Relaxed structures from a DFT study of an O vacancy near the interface of amorphous ZrO2 on amorphous Al2O3

They can include metastable forms and reference structures, such as a clean host or a free molecule. Learned potentials proposed many of the starting structures, and made any amorphous part.

A reaction's end (Al52H2O157Zr40, charge +2), relaxed in HSE06:
251
Lattice="11 0 0 0 11 0 0 0 23.5601" pbc="T T T"
Al 3.257 7.155 0.079
O 0.677 4.528 0.172
Zr 10.979 6.563 0.194
Zr 4.605 2.273 0.429
Zr 1.062 9.48 0.363
O 3.718 5.433 0.549
O 2.269 0.152 0.588
O 9.572 3.108 0.561
O 7.035 7.231 0.565
Zr 8.095 1.788 0.801
O 10.024 8.295 1.041
Zr 7.96 8.927 1.027
Zr 4.432 10.013 1.068
O 1.631 7.579 1.303
O 4.32 7.785 1.438
O 8.541 10.932 1.407
O 7.391 4.98 1.606
O 0.837 1.957 1.677
O 6.257 9.824 1.756
Zr 5.337 5.798 1.875
O 4.283 1.069 1.988
O 4.971 3.662 2.02
O 10.172 5.847 2.104
Zr 10.973 3.808 2.164
O 0.701 9.858 2.358
O 6.916 1.592 2.541
Zr 2.052 0.594 2.757
O 3.288 9.842 2.768
Zr 10.576 8.153 3.029
O 1.606 4.317 3.059
O 8.435 8.941 3.095
Zr 2.918 7.9 3.205
Zr 8.277 5.344 3.385
O 3.898 6.143 3.373
O 6.609 6.689 3.389
Zr 7.427 10.795 3.446
Zr 5.191 2.33 3.565
O 9.483 3.627 3.589
O 1.18 7.208 3.892
O 9.087 0.769 4.126
O 3.315 1.522 4.139
O 6.95 3.903 4.203
O 0.966 0.779 4.449
O 9.368 6.982 4.367
O 6.005 9.567 4.439
Zr 2.724 4.875 4.556
O 4.434 3.816 4.71
Zr 7.432 7.95 4.835
O 10.808 9.012 4.937
Zr 8.359 2.5 4.996
O 6.535 1.398 5.091
O 3.429 8.299 5.342
Zr 10.392 10.881 5.485
O 8.408 9.764 5.598
O 1.809 3.377 5.672
O 7.554 5.974 5.656
Zr 2.343 1.404 5.955
Zr 5.879 4.7 5.952
O 1.58 5.919 5.975
Zr 10.875 7.159 5.963
Zr 4.859 9.557 6.143
O 9.993 1.925 6.277
O 10.241 5.171 6.296
O 4.182 5.828 6.316
O 4.157 0.481 6.423
O 6.53 8.348 6.631
O 7.74 3.488 6.687
O 1.285 10.872 6.72
Zr 2.94 7.16 7.079
O 4.991 3.313 7.246
Zr 0.8 4.181 7.209
O 1.088 8.155 7.302
Zr 8.521 5.266 7.475
Zr 7.869 9.725 7.542
Zr 5.819 1.492 7.561
O 9.42 7.316 7.605
O 9.947 10.466 7.552
O 7.823 0.827 7.757
O 1.596 2.329 7.937
O 6.46 5.412 7.902
O 5.883 10.357 7.911
O 3.842 8.736 7.966
Zr 9.624 1.608 8.268
O 10.093 3.744 8.424
O 1.702 5.635 8.417
Zr 0.791 9.921 8.403
O 4.318 1.115 9.099
Zr 5.269 4.361 9.089
O 6.372 2.587 9.248
O 8.617 5.599 9.507
O 8.448 9.202 9.456
Zr 4.405 10.034 9.53
O 2.332 10.655 9.504
O 10.991 0.651 9.554
O 3.394 3.642 9.572
Zr 2.346 1.801 9.773
Zr 9.545 7.414 9.836
O 4.223 6.088 9.865
O 0.337 8.568 10.032
O 9.059 2.183 10.161
Zr 2.316 5.275 10.223
O 5.756 8.5 10.405
O 1.061 3.697 10.579
Zr 9.623 4.093 10.588
O 5.937 10.932 10.738
Zr 5.607 1.886 11.003
O 10.602 6.012 11.048
O 5.609 4.011 11.135
O 3.474 9.171 11.223
Zr 7.402 9.595 11.177
O 2.351 6.917 11.441
Zr 10.261 0.956 11.492
O 3.701 1.732 11.494
Zr 4.507 7.348 11.469
O 8.563 7.767 11.554
Zr 1.49 8.906 11.726
O 1.336 1.458 11.772
O 8.344 0.294 11.931
O 8.292 4.432 12.107
O 10.31 2.897 12.257
Al 1.002 3.305 12.329
Al 6.588 4.729 12.322
O 6.226 6.465 12.318
O 0.013 10.155 12.314
H 3.422 5.224 12.662
Al 10.641 6.313 12.796
Al 2.738 1.318 12.93
O 6.514 2.026 12.874
O 0.884 5.012 13.117
Al 7.644 7.28 13.084
O 7.148 9.025 13.108
O 0.801 7.601 13.211
Al 2.26 6.42 13.4
Al 8.135 1.256 13.5
O 2.18 10.411 13.507
O 2.188 2.945 13.6
O 3.708 7.577 13.554
O 9.088 6.231 13.699
O 9.906 0.794 13.815
O 4.219 0.813 13.86
H 4.21 5.281 13.915
O 6.705 4.456 14.07
Al 0.337 10.668 14.103
Al 8.48 4.479 14.168
Al 5.71 1.529 14.372
O 8.661 2.746 14.45
Al 3.669 10.249 14.492
O 7.013 0.351 14.67
O 4.564 5.51 14.806
Al 6.832 9.555 14.751
Al 1.589 4.105 14.907
O 6.782 7.285 14.869
O 5.072 9.276 14.933
Al 4.861 7.366 14.951
O 0.907 1.16 15.133
Al 10.26 2.11 15.08
O 2.07 5.834 15.167
O 10.838 3.874 15.383
O 10.758 9.651 15.416
Al 5.682 4.379 15.471
O 5.375 2.633 15.727
O 8.16 9.162 15.857
O 8.434 5.144 15.985
Al 8.169 7.311 16.089
O 3.24 10.904 16.062
O 2.401 3.179 16.216
Al 2.196 1.37 16.295
O 9.942 7.08 16.375
O 9.658 1.222 16.499
Al 10.255 5.218 16.585
O 4.246 7.255 16.642
Al 9.265 10.413 16.565
Al 0.019 8.457 16.699
Al 2.375 6.3 16.909
O 5.907 4.835 17.16
O 1.611 7.938 17.337
O 0.77 5.516 17.448
Al 5.586 2.358 17.538
Al 4.161 10.479 17.518
O 7.309 2.863 17.645
Al 7.697 4.702 17.595
O 7.292 7.102 17.63
O 7.993 0.028 17.798
Al 8.584 1.675 17.79
O 10.312 9.699 17.828
O 5.374 0.689 17.91
Al 5.523 7.575 17.853
O 2.541 1.535 17.997
Al 2.569 3.405 17.999
O 5.416 9.307 17.972
O 9.617 4.439 18.135
O 3.204 5.181 18.058
O 2.773 10.106 18.515
O 4.394 3.165 18.648
Al 4.887 4.979 18.686
Al 6.687 10.368 18.774
Al 2.002 8.626 18.934
O 1.159 3.557 19.096
Al 0.187 5.055 19.142
O 7.626 5.145 19.318
O 5.264 6.622 19.295
O 9.169 2.073 19.372
Al 7.892 7.032 19.446
Al 10.613 10.4 19.438
Al 2.532 0.556 19.585
O 7.435 8.917 19.582
O 9.612 6.985 19.683
O 0.727 0.712 19.761
Al 8.816 3.86 19.829
O 0.591 9.018 19.901
O 1.051 6.291 20.136
O 2.985 7.943 20.189
O 6.64 0.435 20.315
Al 0.846 2.406 20.422
O 5.261 4.487 20.48
O 2.617 2.061 20.55
Al 3.882 3.247 20.644
Al 10.902 7.573 20.635
O 9.355 10.761 20.579
Al 8.208 1.276 20.719
O 10.305 4.189 20.748
O 3.67 10.682 20.789
O 7.779 3.047 21.04
Al 2.613 6.343 21.027
Al 5.664 6.136 21.191
O 7.169 7.06 21.157
Al 7.149 8.808 21.315
O 2.891 4.569 21.361
Al 3.886 8.91 21.409
Al 5.211 0.313 21.472
O 4.995 2.266 21.625
O 5.566 9.413 21.718
Al 6.333 3.492 21.846
O 4.256 6.981 21.945
O 0.378 2.414 22.16
O 0.01 8.06 22.34
Al 9.457 10.626 22.33
O 8.431 1.038 22.492
Al 10.304 3.855 22.598
O 6.362 5.106 22.578
O 8.291 9.316 22.576
O 1.888 6.374 22.687
O 9.37 5.502 22.943
Al 2.439 4.572 23.141
O 3.05 8.948 23.064
O 0.003 10.94 23.063
O 5.038 0.379 23.249
Al 1.242 1.556 23.51
O 6.543 2.724 23.502
O 2.73 2.803 23.455
Al 7.707 5.71 23.541

A reaction's end (Al52H2O157Zr40, charge +2), relaxed in HSE06:
251
Lattice="11 0 0 0 11 0 0 0 23.5601" pbc="T T T"
O 0.696 4.524 0.119
Zr 10.988 6.542 0.197
Zr 1.113 9.489 0.282
Zr 4.603 2.247 0.431
O 2.308 0.153 0.513
O 9.594 3.073 0.522
O 3.845 5.388 0.512
O 6.912 7.192 0.509
Zr 8.082 1.798 0.775
O 9.796 8.101 1.038
Zr 7.889 8.858 1.022
Zr 4.389 10.019 1.054
O 1.294 7.682 1.435
O 8.461 10.917 1.369
O 4.274 7.756 1.469
O 0.848 1.927 1.635
O 7.425 4.97 1.567
O 6.192 9.777 1.779
Zr 5.397 5.749 1.909
O 4.285 1.039 1.995
O 4.987 3.636 2.043
Zr 10.978 3.77 2.144
O 10.179 5.701 2.077
O 0.557 9.997 2.217
O 6.929 1.627 2.566
Zr 2.013 0.6 2.747
O 3.168 9.82 2.709
Zr 10.654 8.238 2.903
O 1.64 4.279 3.021
O 8.454 8.995 3.089
Zr 8.369 5.363 3.327
Zr 3.01 7.882 3.305
Zr 7.411 10.789 3.343
O 3.952 6.094 3.395
O 6.708 6.695 3.362
Zr 5.181 2.331 3.599
O 9.525 3.585 3.605
O 1.223 7.127 3.92
O 3.287 1.571 4.129
O 7.018 3.964 4.199
O 8.994 0.691 4.26
O 9.47 7.008 4.296
O 0.971 0.747 4.471
Zr 2.736 4.815 4.529
O 6.114 9.647 4.49
O 4.482 3.852 4.733
O 10.989 9.08 4.808
Zr 7.526 7.97 4.854
Zr 8.364 2.519 5.032
O 6.461 1.558 5.207
O 3.515 8.3 5.229
Zr 10.39 10.84 5.535
O 1.76 3.364 5.652
O 7.607 6.047 5.714
Zr 0.159 7.193 5.735
O 8.605 9.524 5.75
Zr 5.979 4.716 5.948
Zr 2.345 1.398 5.966
O 1.753 5.873 6.037
Zr 4.863 9.482 6.16
O 10.051 1.953 6.275
O 4.179 0.436 6.387
O 10.307 5.454 6.458
O 4.309 5.853 6.482
O 6.513 8.327 6.629
O 7.823 3.589 6.684
O 1.337 10.855 6.78
O 5.011 3.27 7.189
Zr 0.778 4.183 7.226
O 1.09 8.082 7.323
Zr 3.001 6.929 7.439
Zr 5.839 1.405 7.465
O 7.843 0.78 7.644
Zr 8.542 5.401 7.564
O 9.999 10.455 7.597
Zr 7.935 9.534 7.657
O 1.65 2.364 7.935
O 9.019 7.568 7.932
O 3.773 8.746 7.943
O 6.495 5.379 7.981
O 5.891 10.323 7.976
Zr 9.597 1.597 8.238
O 10.087 3.763 8.408
Zr 0.81 9.859 8.419
O 1.615 5.589 8.516
Zr 5.194 4.279 8.955
O 4.204 1.074 9.065
O 6.283 2.509 9.221
O 3.988 6.212 9.429
O 0.052 0.718 9.526
Zr 4.38 10.034 9.502
O 8.678 5.631 9.598
O 3.314 3.66 9.686
O 8.576 9.491 9.662
O 2.288 10.563 9.672
Zr 2.244 1.718 9.788
Zr 9.52 7.502 9.971
O 9.017 2.185 10.098
O 0.391 8.531 10.104
O 5.869 8.535 10.189
Zr 2.229 5.168 10.363
O 0.961 3.629 10.624
Zr 9.629 4.083 10.596
O 5.732 10.922 10.896
Zr 5.51 1.905 10.993
O 5.594 4.181 10.999
O 10.714 6.016 11.086
Zr 4.71 7.19 11.068
O 3.439 8.784 11.094
Zr 7.345 9.698 11.249
Zr 10.17 0.913 11.443
O 3.604 1.739 11.483
O 8.5 7.884 11.632
O 1.244 1.389 11.789
Zr 1.465 9.009 11.805
O 8.217 0.42 11.935
O 3.097 6.137 12.007
O 8.293 4.455 12.098
O 10.195 2.789 12.227
O 6.272 6.543 12.215
Al 6.597 4.777 12.264
O 10.887 10.12 12.331
Al 0.892 3.166 12.382
O 6.412 2.171 12.831
Al 2.692 1.228 12.935
Al 10.779 6.23 12.858
H 4.466 3.972 12.981
O 1.068 7.484 13.055
O 0.745 4.787 13.213
Al 7.611 7.363 13.153
O 7.014 9.114 13.184
H 3.894 3.623 13.303
O 2.084 10.461 13.411
Al 8.072 1.418 13.481
O 2.14 2.848 13.61
O 9.137 6.294 13.681
O 4.203 0.662 13.8
O 9.799 0.82 13.824
Al 2.756 6.614 13.777
O 6.644 4.651 14.031
O 3.548 8.237 14.046
Al 0.243 10.736 14.109
Al 8.419 4.598 14.192
Al 5.577 1.606 14.318
O 8.62 2.864 14.434
O 4.387 5.926 14.54
Al 3.587 10.047 14.462
O 6.975 0.536 14.651
Al 6.838 9.772 14.822
Al 1.477 4.105 14.873
O 6.786 7.315 14.892
O 0.798 1.197 15.126
Al 10.175 2.157 15.1
Al 4.914 7.584 15.132
O 1.963 5.85 15.237
Al 5.384 4.66 15.255
O 5.17 9.508 15.376
O 10.753 9.661 15.403
O 5.19 2.855 15.523
O 10.774 3.878 15.483
O 8.17 9.226 15.84
O 8.401 5.234 15.983
O 3.037 10.819 15.964
Al 8.161 7.363 16.105
Al 2.138 1.353 16.25
O 2.333 3.202 16.184
O 9.928 7.123 16.395
O 9.557 1.247 16.482
Al 10.188 5.226 16.636
Al 9.266 10.45 16.569
Al 0.009 8.49 16.702
O 4.3 7.371 16.782
O 5.795 4.921 17.021
Al 2.212 6.28 16.986
Al 4.275 10.361 17.23
Al 5.451 2.444 17.299
O 1.587 7.954 17.344
O 5.255 0.769 17.463
O 7.192 2.889 17.525
Al 7.575 4.697 17.504
O 0.663 5.554 17.549
Al 8.442 1.688 17.741
O 7.31 7.168 17.666
O 7.962 0.008 17.804
O 10.311 9.736 17.825
O 2.415 1.556 17.95
Al 2.484 3.404 17.973
Al 5.564 7.636 17.962
O 9.535 4.401 18.124
O 3.127 5.208 18.061
O 5.474 9.362 18.173
O 2.91 10.097 18.423
O 4.336 3.188 18.541
Al 4.83 4.993 18.599
Al 2.066 8.679 18.897
Al 6.82 10.265 18.872
O 1.11 3.583 19.134
Al 0.085 5.08 19.235
O 9.08 2.059 19.307
O 7.555 5.136 19.251
O 5.253 6.595 19.32
Al 7.973 6.978 19.437
Al 10.629 10.402 19.438
Al 2.598 0.539 19.469
O 7.611 8.868 19.649
O 9.701 6.857 19.672
O 0.78 0.663 19.761
Al 8.753 3.84 19.763
O 0.611 9 19.858
O 2.973 7.937 20.191
O 6.626 0.435 20.266
O 1.054 6.239 20.255
Al 0.907 2.351 20.386
O 5.26 4.435 20.412
O 2.667 2.04 20.473
Al 3.892 3.246 20.6
Al 10.948 7.57 20.639
O 9.372 10.78 20.582
Al 8.199 1.276 20.692
O 10.2 4.207 20.738
O 3.666 10.67 20.778
O 7.756 3.025 21.015
Al 2.633 6.333 21.046
Al 5.71 6.071 21.101
O 7.224 6.995 21.143
Al 7.181 8.731 21.347
Al 5.21 0.307 21.445
O 2.92 4.564 21.381
Al 3.913 8.923 21.353
O 4.981 2.242 21.613
O 5.602 9.395 21.653
Al 6.315 3.455 21.816
O 4.336 6.961 21.887
O 0.402 2.417 22.108
Al 9.436 10.624 22.335
O 0.05 8.082 22.35
O 8.396 1.026 22.475
O 6.375 5.066 22.512
Al 10.3 3.857 22.553
O 8.292 9.295 22.595
O 1.995 6.419 22.782
O 9.364 5.501 22.937
O 10.999 10.938 23.041
O 3.127 8.907 23.058
O 5.061 0.354 23.236
Al 2.478 4.571 23.151
Al 1.253 1.552 23.465
O 6.526 2.718 23.496
O 2.74 2.798 23.458
Al 7.69 5.704 23.485
Al 3.512 7.103 23.525
